Simulation summary

1. NbSi3C4 in Pm, N on the C site (NC) (site 1 of 8), 1 in 16: DFT-r2SCAN substitution energy E_sub -1.57 eV
2. RuIr2Cu2Al4 in C2, Co substituting for Ru, 1 in 4: DFT-r2SCAN substitution energy E_sub -0.41 eV
3. ordered CuAlS0.5Te1.5 in C2, P on the S site (PS), 1 in 4: DFT (LDA) (remark: doubtful: it includes the strain energy of another functional's geometry) substitution energy E_sub 1.47 eV
4. Al2Ta3C in P4_132, Cd on the Al site (CdAl), 1 in 8: MACE-MPA-0 (machine-learned potential) substitution energy E_sub 1.20 eV
5. ordered Hf0.5Ti0.5S1.25Se0.75 in P3m1, vanadium on the Hf site (site 1 of 2), 1 in 8: r2SCAN+D3(BJ)-ATM substitution energy E_sub 2.43 eV
6. phenacite-type Ge3N4, Ta on the Ge site (TaGe), 1 in 12: DFT-PBEsol substitution energy E_sub -0.37 eV
7. ordered In0.5Al0.5S in C2/m, I on the S site (IS) (2-fold site), 1 in 16: PET-OMat-S (machine-learned potential) substitution energy E_sub 0.77 eV
8. Hf4NbC2N3 in Cm, H substituting for C (site 1 of 2), 1 in 6: DFT-PBEsol substitution energy E_sub 1.23 eV
9. Pd12Zr3Sc in P4/mmm, Co on the Pd site (CoPd) (site 4 of 5), 1 in 24: optPBE-vdW (remark: doubtful: it includes the strain energy of another functional's geometry) substitution energy E_sub 1.39 eV
10. Ga2Ag2Mg2Ba in R-3m, In on the Ga site (InGa), 1 in 8: PET-OMAD-S (machine-learned potential) substitution energy E_sub 0.11 eV
11. V2ZrCaO8 in I-4m2, Hf on the vanadium site (Hf_V) (site 1 of 2), 1 in 6: DFT-PBEsol substitution energy E_sub 1.20 eV
12. GaNiIrMg in F-43m, Co on the Ni site (CoNi), 1 in 8: DFT-PBEsol substitution energy E_sub 0.32 eV
13. ordered TiTa0.5Nb0.5N2 in I4/mmm, S on the N site (SN) (next to 1 Nb, 1 Ta and 4 Ti), 1 in 20: DFT-PBEsol (remark: doubtful) substitution energy E_sub 2.39 eV
14. 1T-TaS2, In on the Ta site (InTa), 1 in 9: DFT-HSE06 (remark: doubtful: it includes the strain energy of another functional's geometry) substitution energy E_sub 2.61 eV
15. Ti5Ge3 in P6_3/mcm, Pb on the Ge site (PbGe), 1 in 12: AM05 (remark: doubtful: it includes the strain energy of another functional's geometry) substitution energy E_sub 2.32 eV
16. defect pyrochlore NbKO3, Cs on the K site (CsK), 1 in 8: BEEF-vdW (remark: doubtful: it includes the strain energy of another functional's geometry) substitution energy E_sub 0.47 eV
17. Sc5AsTe5 in C2/m, Lu substituting for Sc (site 3 of 3), 1 in 20: DFT-PBEsol substitution energy E_sub -0.01 eV
18. Zn6S2Se3Te in Cm, P on the Se site (PSe) (site 2 of 3), 1 in 9: PET-OMat-S (machine-learned potential) substitution energy E_sub 1.30 eV
19. CuAl2-type In2Ag, Lu on the In site (LuIn), 1 in 16: r2SCAN+SOC substitution energy E_sub -0.95 eV
20. Mn2Ti in Fd-3m, Mg on the Mn site (MgMn), 1 in 16: SevenNet-l3i5 (machine-learned potential) substitution energy E_sub 1.78 eV
21. ordered AlP0.75As0.25 in P3m1, Si on the As site (SiAs), 1 in 4: r2SCAN+rVV10 (remark: doubtful: it includes the strain energy of another functional's geometry) substitution energy E_sub 2.36 eV
22. 4H-SiC, Mn on the Si site (MnSi) (site 2 of 2), 1 in 16: DFT (LDA) (remark: doubtful: it includes the strain energy of another functional's geometry) substitution energy E_sub 3.50 eV
23. VCa3N3 in Cmcm, Cr on the vanadium site (Cr_V), 1 in 4: r2SCAN+rVV10 substitution energy E_sub 1.21 eV
24. TiSnAg2S4 in Pmn2_1, Bi on the Sn site (BiSn), 1 in 4: r2SCAN+rVV10 substitution energy E_sub 0.95 eV